{"compound": "HfTaNb", "space_group": "P3m1", "system": "Ti substituting for Nb, 1 in 9", "method": "r²SCAN+D3(BJ)-ATM+SOC", "density of states within about 0.4 eV of the Fermi energy [states/eV per atom]": 1.198}
{"compound": "Ta5W2VC8", "space_group": "Cm", "system": "neutral C vacancy (next to 3 Ta and 3 W), 48-atom cell", "method": "r²SCAN+SOC", "density of states within about 0.4 eV of the Fermi energy [states/eV per atom]": 0.340}